Simulation summary

Formula, Symmetry, System, Method, Ionisation energy [eV]
BeCFSc, No. 186, (10-10) slab, r2SCAN, 4.30
AsFe2O3ScSr, No. 107, (100) slab, r2SCAN, 3.12